First-principles data

the reaction iPr-dad* → 2 CH3CH(CH3)NCH* on Al-terminated NiAl(100) (iPr-dad: 1,4-diisopropyl-1,4-diazabutadiene) was studied in rev-vdW-DF2 (remark: not checked against measurements), where its reaction energy relative to isolated adsorbed species, without coadsorbate interactions equals -0.91 eV.
Within r2SCAN+rVV10//rev-vdW-DF2, the reaction AlH(acac)* → AlH* + acac* on Al/Cu-terminated η2-CuAl(001) (axes b < c < a) (acac: acetylacetonate) (remark: this method puts whole depositions too far uphill) is found to have a reaction energy relative to isolated adsorbed species, without coadsorbate interactions of 1.00 eV.